r2SCAN+rVV10 gives C$_{7}$H$_{5}$NO$_{5}$Pb in #14 a N 2p PDOS per atom integrated over occupied states of 3.6, a centre of gravity of the occupied N 2p states with respect to the top of the valence band of -4.47 eV, a H 1s PDOS per atom integrated over occupied states of 0.6, a centre of gravity of the occupied H 1s states with respect to the top of the valence band of -6.34 eV, a Pb 6s PDOS per atom integrated over occupied states of 1.9 and a centre of gravity of the occupied Pb 6s states with respect to the top of the valence band of -5.02 eV.
r2SCAN meta-GGA predicts that Fe$_{4}$Er$_{3}$Ge$_{4}$ in #71 has a Ge 4p PDOS per atom integrated over occupied states of 3.2 and an occupied Ge 4p band centre relative to E$_{F}$ of -3.12 eV.
r2SCAN meta-GGA predicts that CaY2Ge4O12 in Cmme has an Y 4d PDOS per atom integrated over occupied states of 1.1, a centre of gravity of the occupied Y 4d states with respect to the top of the valence band of -2.72 eV, a Ge 4s PDOS per atom integrated over occupied states of 0.6, a centre of gravity of the occupied Ge 4s states with respect to the top of the valence band of -7.15 eV, a Ge 4p PDOS per atom integrated over occupied states of 1.0 and a centre of gravity of the occupied Ge 4p states with respect to the top of the valence band of -4.00 eV.
r2SCAN+rVV10 predicts that Rb3YU2Te6 in C2/m has a Te 5s PDOS per atom integrated over occupied states of 1.7, a centre of gravity of the occupied Te 5s states with respect to the top of the valence band of -11.12 eV, a Te 5p PDOS per atom integrated over occupied states of 4.7 and a centre of gravity of the occupied Te 5p states with respect to the top of the valence band of -2.77 eV.
r2SCAN meta-GGA predicts that NbTi$_{2}$C$_{2}$ in #15 has a Ti 3d PDOS per atom integrated over occupied states of 2.8, an occupied Ti 3d band centre relative to E$_{F}$ of -2.39 eV, a Nb 4d PDOS per atom integrated over occupied states of 4.0, a C 2p PDOS per atom integrated over occupied states of 3.3 and an occupied C 2p band centre relative to E$_{F}$ of -3.72 eV.
r2SCAN meta-GGA predicts that ordered Ba$_{0.25}$Sr$_{0.75}$ in #123 has a Ba 5p PDOS per atom integrated over occupied states of 6.0 and an occupied Ba 5p band centre relative to E$_{F}$ of -14.59 eV.
r2SCAN+rVV10 gives UPb$_{2}$Tl$_{2}$Se$_{6}$ in #12 a U 6d PDOS per atom integrated over occupied states of 2.9, a U 5f PDOS per atom integrated over occupied states of 2.8, a centre of gravity of the occupied U 5f states with respect to the top of the valence band of -0.79 eV, a Se 4p PDOS per atom integrated over occupied states of 4.4 and a centre of gravity of the occupied Se 4p states with respect to the top of the valence band of -1.64 eV.
r2SCAN meta-GGA predicts that Pd4Pt7In in P-1 has an In 5p PDOS per atom integrated over occupied states of 2.1 and an occupied In 5p band centre relative to E$_{F}$ of -4.64 eV.
r2SCAN+rVV10 predicts that BaSrAs in P21/m has a Ba 5p PDOS per atom integrated over occupied states of 6.0, an occupied Ba 5p band centre relative to E$_{F}$ of -14.23 eV, an As 4s PDOS per atom integrated over occupied states of 1.8, an occupied As 4s band centre relative to E$_{F}$ of -9.83 eV, an As 4p PDOS per atom integrated over occupied states of 5.0 and an occupied As 4p band centre relative to E$_{F}$ of -1.86 eV.
r2SCAN meta-GGA gives Ba5Ru2O9(O2) in C2/c a Ba 5p PDOS per atom integrated over occupied states of 5.9, a centre of gravity of the occupied Ba 5p states with respect to the top of the valence band of -11.41 eV, a Ru 4d PDOS per atom integrated over occupied states of 5.6, a centre of gravity of the occupied Ru 4d states with respect to the top of the valence band of -4.12 eV, an O 2p PDOS per atom integrated over occupied states of 5.0 and a centre of gravity of the occupied O 2p states with respect to the top of the valence band of -2.74 eV.
r2SCAN meta-GGA predicts that RhS2 in Pa-3 has a Rh 4d PDOS per atom integrated over occupied states of 8.0, an occupied Rh 4d band centre relative to E$_{F}$ of -3.61 eV, a S 3p PDOS per atom integrated over occupied states of 4.1 and an occupied S 3p band centre relative to E$_{F}$ of -5.90 eV.
r2SCAN+rVV10 predicts that AuBa$_{2}$P$_{3}$ in #14 has a Ba 5p PDOS per atom integrated over occupied states of 6.0, a centre of gravity of the occupied Ba 5p states with respect to the top of the valence band of -13.66 eV, an Au 5d PDOS per atom integrated over occupied states of 9.6, a centre of gravity of the occupied Au 5d states with respect to the top of the valence band of -5.19 eV, a P 3p PDOS per atom integrated over occupied states of 4.1 and a centre of gravity of the occupied P 3p states with respect to the top of the valence band of -3.33 eV.
r2SCAN+rVV10 predicts that Ga$_{2}$Te$_{5}$ in #12 has a Ga 4s PDOS per atom integrated over occupied states of 1.2, a centre of gravity of the occupied Ga 4s states with respect to the top of the valence band of -6.94 eV, a Ga 4p PDOS per atom integrated over occupied states of 1.8, a Te 5s PDOS per atom integrated over occupied states of 1.8, a centre of gravity of the occupied Te 5s states with respect to the top of the valence band of -10.95 eV and a Te 5p PDOS per atom integrated over occupied states of 4.1.
r2SCAN+rVV10 predicts that Hg$_{4}$TeSe$_{2}$S in #121 has a Se 4p PDOS per atom integrated over occupied states of 5.0, an occupied Se 4p band centre relative to E$_{F}$ of -2.66 eV, a S 3p PDOS per atom integrated over occupied states of 5.0 and an occupied S 3p band centre relative to E$_{F}$ of -3.09 eV.
r2SCAN+rVV10 predicts that Y5CoBi2 in Pnma has an Y 4d PDOS per atom integrated over occupied states of 2.1, an occupied Y 4d band centre relative to E$_{F}$ of -1.76 eV, a Co 3d PDOS per atom integrated over occupied states of 7.8, an occupied Co 3d band centre relative to E$_{F}$ of -1.83 eV, a Bi 6s PDOS per atom integrated over occupied states of 1.6 and an occupied Bi 6s band centre relative to E$_{F}$ of -11.42 eV.
r2SCAN+rVV10 predicts that Bi$_{4}$Eu$_{3}$Li$_{4}$ in #71 has a Eu 5d PDOS per atom integrated over occupied states of 1.6, a Eu 4f PDOS per atom integrated over occupied states of 6.9, an occupied Eu 4f band centre relative to E$_{F}$ of -0.31 eV, a Bi 6s PDOS per atom integrated over occupied states of 1.6, an occupied Bi 6s band centre relative to E$_{F}$ of -10.61 eV and a Bi 6p PDOS per atom integrated over occupied states of 4.0.
r2SCAN meta-GGA predicts that SnScCuSe$_{2}$S in #63 has a Cu 3d PDOS per atom integrated over occupied states of 9.7, a centre of gravity of the occupied Cu 3d states with respect to the top of the valence band of -2.36 eV, a Sc 3d PDOS per atom integrated over occupied states of 1.7, a Sn 5s PDOS per atom integrated over occupied states of 1.9, a centre of gravity of the occupied Sn 5s states with respect to the top of the valence band of -6.07 eV and a Sn 5p PDOS per atom integrated over occupied states of 1.5.
r2SCAN meta-GGA gives RhGdSi in #62 a Gd 5d PDOS per atom integrated over occupied states of 2.2, an occupied Gd 5d band centre relative to E$_{F}$ of -2.64 eV, a Gd 4f PDOS per atom integrated over occupied states of 7.0, an occupied Gd 4f band centre relative to E$_{F}$ of -4.98 eV, a Rh 4d PDOS per atom integrated over occupied states of 8.3 and an occupied Rh 4d band centre relative to E$_{F}$ of -2.94 eV.
r2SCAN meta-GGA predicts that Cr$_{4}$LaN$_{4}$ in #87 has a N 2p PDOS per atom integrated over occupied states of 4.1 and an occupied N 2p band centre relative to E$_{F}$ of -4.79 eV.
r2SCAN+rVV10 gives C12H30CdI10N6O6 in P-1 a C 2p PDOS per atom integrated over occupied states of 2.5, a centre of gravity of the occupied C 2p states with respect to the top of the valence band of -5.72 eV, an O 2p PDOS per atom integrated over occupied states of 4.8, a centre of gravity of the occupied O 2p states with respect to the top of the valence band of -4.23 eV, an I 5p PDOS per atom integrated over occupied states of 5.1 and a centre of gravity of the occupied I 5p states with respect to the top of the valence band of -1.55 eV.
r2SCAN meta-GGA predicts that SnPt$_{2}$ in #139 has a Pt 5d PDOS per atom integrated over occupied states of 9.1, an occupied Pt 5d band centre relative to E$_{F}$ of -3.20 eV, a Sn 5s PDOS per atom integrated over occupied states of 1.4, an occupied Sn 5s band centre relative to E$_{F}$ of -8.20 eV, a Sn 5p PDOS per atom integrated over occupied states of 2.5 and an occupied Sn 5p band centre relative to E$_{F}$ of -4.30 eV.
r2SCAN meta-GGA predicts that Ga$_{5}$CoSc$_{3}$ in #189 has a Ga 4p PDOS per atom integrated over occupied states of 2.4 and an occupied Ga 4p band centre relative to E$_{F}$ of -3.00 eV.
r2SCAN meta-GGA predicts that BaLaAu2Zn2 in P-3m1 has a Ba 5p PDOS per atom integrated over occupied states of 6.0, an occupied Ba 5p band centre relative to E$_{F}$ of -14.07 eV, a La 5d PDOS per atom integrated over occupied states of 2.6, an occupied La 5d band centre relative to E$_{F}$ of -2.48 eV, a La 4f PDOS per atom integrated over occupied states of 0.2 and an occupied La 4f band centre relative to E$_{F}$ of -2.06 eV.
r2SCAN meta-GGA gives ZrTa2C2 in Immm a Zr 4d PDOS per atom integrated over occupied states of 3.0, an occupied Zr 4d band centre relative to E$_{F}$ of -2.86 eV, a Ta 5d PDOS per atom integrated over occupied states of 3.8, an occupied Ta 5d band centre relative to E$_{F}$ of -3.40 eV, a C 2p PDOS per atom integrated over occupied states of 3.3 and an occupied C 2p band centre relative to E$_{F}$ of -4.33 eV.